DFT results

Au [Fm-3m], Ti on Au's site at the top of the slip by 1/6[11-2] on (111) by r2SCAN => local magnetic moment on Ti in the site adjacent to the fault plane 0.77 Bohr magnetons, magnetic moment of Ti far from the fault 0.70 Bohr magnetons